Calculated properties

## TiB3N4 in Pm
PET-OMAD-S (machine-learned potential) results
V/N: 7.7 A^3/atom